| crystal | symmetry | system | method | remark | result |
|---|---|---|---|---|---|
| monoclinic Cu2HgSnTe2Se2(11-1) surface | C2, no. 5 | - | r2SCAN meta-GGA | - | surface energy 0.3 J/m² |
| cubic PrPd3S4(110) surface | Pm-3n, no. 223 | - | RPBE | - | surface energy 0.6 J/m² |
| Cs3PbCu4(SO4)8 | P1 | - | r²SCAN+U | - | bulk modulus 30 GPa |
| tetragonal ordered Pb9Zr0.5Ti0.5O11(100) surface | I4, no. 79 | - | r²SCAN+rVV10 | - | ionization potential 4.7 eV |
| tetragonal MnAl3(112) surface | I4/mmm, no. 139 | - | r2SCAN meta-GGA | on (112), next to Mn | barrier to splitting gaseous CH4 in r2SCAN 1.611 eV; transition-state energy for splitting CH4 in r2SCAN 1.61 eV |
| zircon-type TmVO4 | - | - | the study of doping limits (r²SCAN, against HSE06's band edges) | - | n-type doping limit below the conduction-band bottom -0.87 eV; p-type doping limit above the valence-band top 1.05 eV |
| tetragonal ordered GaSb0.5As0.5(110) surface | I-42d, no. 122 | - | r2SCAN meta-GGA | - | adsorption energy of whole CH4 in r2SCAN -0.08 eV |
| tetragonal ScHf4TaGe4(121) surface | P4/m, no. 83 | - | r2SCAN meta-GGA | - | surface energy 1.8 J/m² |
| trigonal Ca7Ag16MgSe16 | P-3m1, no. 164 | - | r²SCANh | - | density 5.97 g/cm³; energy above competing phases 15 meV/atom |
| orthorhombic RbPtAs(010) surface | Cmcm, no. 63 | slab: large | RPBE | relaxed again to a volume 9% larger than its try's | adsorption energy of H by RPBE 0.43 eV; adsorption energy of O by RPBE 0.24 eV; adsorption energy of H less that of O by RPBE 0.19 eV |
| rhombohedral Co3Ga2Al2(0001) surface | R-3m, no. 166 | - | r2SCAN meta-GGA | - | surface energy 1.5 J/m² |
| ZnGaPS | Pmm2 | - | HSE06 with spin-orbit coupling where it matters, at 300 K | - | density-of-states mass of the holes in HSE06 0.96 mₑ |
| Cu24Ti4OsMo3Se32 | I-42m | - | r2SCAN meta-GGA | - | density 5.57 g/cm³; energy above competing phases 13 meV/atom; cohesive energy 3.91 eV/atom; states at Fermi level 0.12 per eV per atom |
| tetragonal RbCuO(001) surface | I4/mmm, no. 139 | - | r²SCAN+rVV10 | - | surface energy 0.4 J/m² |
| Ta2N | P4/nmm | neutral N vacancy | r2SCAN meta-GGA | - | change of the net moment by a vacancy 0.00 μB |
| tetragonal Hf4C3N | I4/mmm, no. 139 | - | r2SCAN meta-GGA | - | volume 12 Å³ per atom |